Computed values

AgAu12Zn3 (space group P4/mmm); DFT-r2SCAN; reflectance dip wavelength 510 nm; R$_{min}$ at the reflectivity dip 46 %
NbCo$_{4}$Ru (space group F$\bar{4}$3m, No. 216); DFT-r2SCAN; reflectance dip wavelength 460 nm; R$_{min}$ at the reflectivity dip 54 %
Ga$_{2}$Hf$_{5}$N$_{3}$ (space group R$\bar{3}$m, No. 166); DFT-r2SCAN; reflectance dip wavelength 690 nm; R$_{min}$ at the reflectivity dip 54 %
YPtGa$_{3}$ (space group I4mm, No. 107); DFT-r2SCAN; reflectance dip wavelength 400 nm; R$_{min}$ at the reflectivity dip 49 %
Ta2Co2Rh (space group P4/mbm); DFT-r2SCAN; reflectance dip wavelength 510 nm; R$_{min}$ at the reflectivity dip 49 %
SrZnGa$_{2}$Sn (space group Imm2, No. 44); DFT-r2SCAN; reflectance dip wavelength 530 nm; R$_{min}$ at the reflectivity dip 55 %
YMg$_{2}$Sn (space group P4/mmm, No. 123); DFT-r2SCAN; reflectance dip wavelength 690 nm; R$_{min}$ at the reflectivity dip 50 %
Sc$_{6}$Rh$_{5}$Ga (space group Immm, No. 71); DFT-r2SCAN; reflectance dip wavelength 480 nm; R$_{min}$ at the reflectivity dip 29 %
Sr2Pt4AuSb3 (space group P-4m2); DFT-r2SCAN; reflectance dip wavelength 720 nm; R$_{min}$ at the reflectivity dip 48 %
Co$_{3}$Sn$_{2}$Se$_{2}$ (space group R$\bar{3}$m, No. 166); DFT-r2SCAN; reflectance dip wavelength 430 nm; R$_{min}$ at the reflectivity dip 44 %
RhZnGe (space group P4/nmm, No. 129); DFT-r2SCAN; reflectance dip wavelength 560 nm; R$_{min}$ at the reflectivity dip 35 %
YZr$_{2}$N$_{3}$ (space group P$\bar{3}$m1, No. 164); DFT-r2SCAN; reflectance dip wavelength 420 nm; R$_{min}$ at the reflectivity dip 9 %
Ca$_{2}$InBi$_{2}$ (space group P6$_{3}$/mmc, No. 194); r²SCAN+rVV10; reflectance dip wavelength 450 nm; R$_{min}$ at the reflectivity dip 42 %
CaSnSe$_{2}$F (space group P4/nmm, No. 129); r²SCAN+rVV10; reflectance dip wavelength 570 nm; R$_{min}$ at the reflectivity dip 15 %
La$_{2}$Mo$_{2}$C$_{3}$ (space group C2/m, No. 12); DFT-r2SCAN; reflectance dip wavelength 480 nm; R$_{min}$ at the reflectivity dip 39 %
Rh$_{2}$AuSn$_{4}$ (space group R$\bar{3}$m, No. 166); DFT-r2SCAN; reflectance dip wavelength 530 nm; R$_{min}$ at the reflectivity dip 50 %
LaCu4Zn2 (space group I4/mmm); DFT-r2SCAN; reflectance dip wavelength 510 nm; R$_{min}$ at the reflectivity dip 53 %
Cu$_{8}$Zn$_{3}$ (space group C2/m, No. 12); DFT-r2SCAN; reflectance dip wavelength 420 nm; R$_{min}$ at the reflectivity dip 40 %
SrCoB (space group P4/nmm, No. 129); r²SCAN+rVV10; reflectance dip wavelength 410 nm; R$_{min}$ at the reflectivity dip 26 %
YAu$_{2}$ZnGa$_{2}$ (space group P$\bar{3}$m1, No. 164); DFT-r2SCAN; reflectance dip wavelength 430 nm; R$_{min}$ at the reflectivity dip 46 %
SrPd$_{2}$SiAs (space group I4mm, No. 107); DFT-r2SCAN; reflectance dip wavelength 510 nm; R$_{min}$ at the reflectivity dip 35 %
CaYNi (space group Cmcm); DFT-r2SCAN; reflectance dip wavelength 670 nm; R$_{min}$ at the reflectivity dip 54 %
HfFe$_{6}$Ge$_{6}$ (space group P6/mmm, No. 191); DFT-r2SCAN; reflectance dip wavelength 450 nm; R$_{min}$ at the reflectivity dip 46 %
Ce$_{2}$Ni$_{3}$Os (space group R$\bar{3}$m, No. 166); DFT-r2SCAN; reflectance dip wavelength 410 nm; R$_{min}$ at the reflectivity dip 56 %
CuAgAuZn (space group I-4m2); DFT-r2SCAN; reflectance dip wavelength 420 nm; R$_{min}$ at the reflectivity dip 37 %
Y$_{6}$PtAs$_{2}$S$_{3}$ (space group C2/m, No. 12); DFT-r2SCAN; reflectance dip wavelength 570 nm; R$_{min}$ at the reflectivity dip 23 %
La2AgZn (space group Fm-3m); DFT-r2SCAN; reflectance dip wavelength 580 nm; R$_{min}$ at the reflectivity dip 54 %
Ca$_{3}$MgAu$_{2}$ (space group Immm, No. 71); DFT-r2SCAN; reflectance dip wavelength 720 nm; R$_{min}$ at the reflectivity dip 65 %
BaMgTl (space group P4/nmm); DFT-r2SCAN; reflectance dip wavelength 500 nm; R$_{min}$ at the reflectivity dip 39 %
Au$_{4}$Sn$_{3}$Bi (space group Cmmm, No. 65); DFT-r2SCAN; reflectance dip wavelength 590 nm; R$_{min}$ at the reflectivity dip 79 %
Ti5Fe4Ni (space group P4/mmm); DFT-r2SCAN; reflectance dip wavelength 510 nm; R$_{min}$ at the reflectivity dip 51 %
LaY$_{2}$Mg (space group P4/mmm, No. 123); DFT-r2SCAN; reflectance dip wavelength 660 nm; R$_{min}$ at the reflectivity dip 53 %